At the PBEsol level, the band of the rock of NH2 bonded to Al (mixed with the wag of NH2 bonded to Al; the lower in wavenumber of 2 such; one mode per cell) at the reacting site after the step N-H* + Hf(NMe2)4 → N-Hf(NMe2)3* + HNMe2 on AlN(101̄0) with all Al on-top sites singly occupied by NH₂ and all N on-top sites by H (0.9 nm² cell) (remark: the product may have lower forms; less sure, as it couples to atoms that were held) shows a harmonic vibrational frequency of 641 cm^-1.